DFT results

In2Se3-oct on HfSeS by r²SCAN+rVV10 with HSE06 band edges -> E$_{c}$(top layer) - E$_{c}$(bottom layer) -0.657 eV
2D heterostructure tin disulfide/hafnium nitride chloride by r²SCAN+rVV10 with HSE06 band edges -> E$_{c}$(top layer) - E$_{c}$(bottom layer) -0.830 eV